Formula, Case, Method, Remark, Intensity-weighted mean harmonic frequency [cm^-1]
α-cristobalite SiO2(101) with 4.9 single silanols per nm², "band of the C-C stretch of CH bonded to two C and Zr (mixed with the bend of CH bonded to two C and Zr; the higher in wavenumber of 2 such; 2 modes per cell) at the reacting site after the step O-SiMe3* + ZrCp(NMe2)3 → O-Zr(C5H5)(NMe2)2* + SiMe3(NMe2) (earlier: SiMe3(NMe2) binds at O-H and loses NMe2 as HNMe2), 1.6 nm² cell", rev-vdW-DF2, such values missed their lab check in r2SCAN+rVV10; the product may have lower forms, 1363